With r2SCAN+rVV10, we obtain for the band of the symmetric Ge-B stretch of BH2 bonded to two Ge (one mode per cell) at the reacting site after the step B2H6(g) → BH3* + BH3(g) (at the two atoms of one dimer (bare Ge and bare Ge)) on otherwise H-covered Ge(001)-2×1 (2.6 nm² cell) (remark: the product may have lower forms) a mean length of the stretching bonds of 2.166 Å and a Cartesian force constant between the bond's two atoms (along the bond) of 5.7 eV/Å².
With PBEsol on rescaled r2SCAN geometries, we obtain for an unsupported Ø 1.28 nm nanowire with [110] axial orientation, made of HfN (Fm-3m, cubic) (36 atoms/cell, cell formula Hf$_{18}$N$_{18}$, 300 K, I ∥ wire axis) (remark: not checked against measurements; another spin state competes) a ballistic conductance of 7.45 G₀, a ballistic conductance per cross-sectional area of 0.451 ×10¹⁵ S/m², a ratio to the bulk's ballistic conductance per area of 0.385, a ratio to the bulk's conductivity (at the same constant relaxation time) of 0.114 and a share of the ballistic conductance in the majority spin channel of 60 %.
Calculations on interstitial O near the Si(001)/HfO$_{2}$ interface (7.1 Å into the amorphous HfO2 from interface 2, the lower (001) face of Si against HfO2, bonded to 2 Hf + 1 O at charge 0, bonded to 3 Hf at charge -2) with TASK (remark: one site in one model; one charge is only metastable; includes a wider rearrangement of the stack; not converged with the cell's size; its depth differs with its charge; the same calculation in HSE06 missed its lab check) yield a transition level above valence band of Si (0/-2) of -1.87 eV.
Calculations on decohesion between adjacent (01-12) planes in IrAl$_{3}$ (P6$_{3}$/mmc, hexagonal) (Na$_{3}$As structure, interlayer spacing of 0.89 Å at the cut, mixed Ir/Al termination on both faces) with r2SCAN yield a rigid separation energy (at a rigid opening of 0.15 Å) of 0.107 J/m², a rigid separation energy (at a rigid opening of 0.3 Å) of 0.369 J/m², a rigid separation energy (at a rigid opening of 0.45 Å) of 0.716 J/m², a rigid separation energy (at a rigid opening of 0.6 Å) of 1.100 J/m², a rigid separation energy (at a rigid opening of 0.8 Å) of 1.615 J/m² and a rigid separation energy (at a rigid opening of 1.05 Å) of 2.171 J/m².
Calculations on adsorbed SiH$_{4}$ on the silicon-terminated (10-12) surface of TaSi$_{2}$ already bearing 7.9 CH$_{3}$ per square nanometer (slab area 1.53 × 10⁻¹⁴ cm² per cell) with rev-vdW-DF2 (remark: this method missed its lab check on clean surfaces; the surface itself rearranges; the layer rearranges into a higher form than its reference, and a lower one may exist; it may split as it lands; an adsorbed state may be short-lived; the layer has a lower arrangement that the search missed) yield a change in adsorption energy from the clean surface (positive if weaker) of 0.00 eV.
Calculations on Ca on Al's site next to Si on Al's site in wurtzite AlN (P63mc) (charge +1, spin 1/2, about C1 symmetry, nucleus: Si with 4 N at 1.72 to 1.79 Å, part of the defect, 5.26 Å from the atom with the most spin) with HSE06 yield a net spin on the atom (in its Voronoi cell) of 0.000 electrons.
Calculations on tin on the gallium sublattice at the Ga core of an undissociated 60° perfect dislocation in GaAs (F-43m, cubic) (Burgers vector 1/2⟨110⟩, line along ⟨110⟩, glide plane (111), core structure: glide set, with a 5/7 ring and a single period, one defect per 16.0 Å of line) with r2SCAN yield a distance from Sn to its nearest atom (in the bulk, charge +1) of 2.60 Å and a Löwdin charge of Sn (in the bulk, charge +1) of 0.50 e.
With DD-PBE0 on HSE06 geometries, we obtain for an Ag interstitial (Ag$_{i}$) in α-Al$_{2}$O$_{3}$ (charge 0, spin 1/2, about C3 symmetry, nucleus: O with 4 Al at 1.92 to 2.11 Å and 1 Ag at 2.27 Å, 4.03 Å from the atom with the most spin, mean of 3 alike) (remark: this charge is never the stable one) an isotropic ¹⁷O hyperfine coupling a of -3.22 MHz, an axial ¹⁷O hyperfine coupling b (A∥ = a + 2b) of -1.10 MHz, a quadrupole coupling eQVzz/h of ¹⁷O of 1.97 MHz and a net spin on the atom (in its Voronoi cell) of 0.005 electrons.
With TASK on r2SCAN geometries, we obtain for wz-CdS (P6_3mc) with 2.78% Al substitution on the Cd sublattice, 5.5×10²⁰ cm⁻³ (periodic dopant array, charge state q = 0, cell fixed to the undoped r2SCAN+rVV10 lattice, no SOC) (remark: not checked against measurements) a Fermi level above the conduction band edge of 0.813 eV.
With r2SCAN, we obtain for a Ga atom (bonded to 4 O; 3.85 Å from the defect) at interstitial H (charge -1; as H on metal; nearest metals In at 1.8 Å, In at 1.9 Å, In at 2.7 Å, In at 3.0 Å and Zn at 3.2 Å) in amorphous In-Ga-Zn oxide (In:Ga:Zn = 3:2:1) (remark: such values missed their lab check; a learned potential made the glass; usually not the lowest form at this charge) a quadrupole coupling C_Q of ⁷¹Ga of 12.4 MHz and a field-gradient asymmetry η of 0.30.
With HSE06, we obtain for the Bi–Pt complex (Bi$_{Si}$–Pt$_{Si}$) in diamond cubic Si (total spin moment of 1 μB in the 0 charge state and 0 μB in the -1 charge state, with a metastable structure in the -1 charge state) (remark: the spin is unsure) a transition level above valence band (0/-1) of 0.87 eV and a transition level below conduction band (0/-1) of 0.27 eV.
Calculations on the reaction Te (adatom) + Si (top layer) → Te (top layer) + Si (adatom) (incorporation of an adatom) on adsorbate-free Si(001)-(2×1) strained biaxially by +3.0% in the surface plane (slab model with a 2.51 nm² lateral cell) with r2SCAN+rVV10 yield a mean length of the Te atom's bonds to the host (as an adatom) of 2.53 Å.
With HSE06, we obtain for O replacing N near the interface of Si$_{3}$N$_{4}$ on the polar GaN surfaces (distance from interface 1 1.4 Å, within GaN, (0001) Ga-face in contact with Si$_{3}$N$_{4}$) (remark: one site in one model; one charge is only metastable; this method missed its lab check) a transition level above valence band of GaN (+1/-1) of 3.79 eV.
With RPBE//rev-vdW-DF2, we obtain for C$_{2}$H$_{4}$* + O* -> CH$_{2}$CH* + OH* on Rh (100) an activation barrier from the separately adsorbed reactants of 1.14 eV.
Calculations on H$_{2}$F$_{3}$⁻-mediated cleavage of the Si–O bond of Si(OH)$_{2}$-O in cyclic Si(OH)$_{2}$O(SiH$_{2}$O)$_{2}$, a molecular model of strained SiO$_{2}$, in water (3 additional explicit water molecules, 1 M etchant, associative mechanism) with ωB97M-V/C-PCM//B3LYP-D4 (remark: this method missed its lab check; the change with temperature is unreliable) yield a log10 of the Eyring rate per bond in s⁻¹ (80 °C, 1 mol/L of etchant) of 2.0.
With HSE06, we obtain for the Ge–Ti complex (Ge$_{Zr}$–Ti$_{Zr}$) in monoclinic ZrO$_{2}$ (P2$_{1}$/c, monoclinic) (minimum-energy configuration at every charge state) (remark: not checked against measurements) a change in formation energy at a hydrostatic volume change of -1.5% (charge -2, Fermi level at the valence band top) of 89 meV, a change in formation energy at a hydrostatic volume change of +1.5% (charge -2, Fermi level at the valence band top) of -64 meV, a change in formation energy at -2% biaxial strain in the (001) plane (charge -2, Fermi level at the valence band top) of 144 meV, a change in formation energy at +2% biaxial strain in the (001) plane (charge -2, Fermi level at the valence band top) of -188 meV, a change in formation energy at -1% strain under uniaxial stress along [100] (charge -2, Fermi level at the valence band top) of 99 meV and a change in formation energy at +1% strain under uniaxial stress along [100] (charge -2, Fermi level at the valence band top) of -100 meV.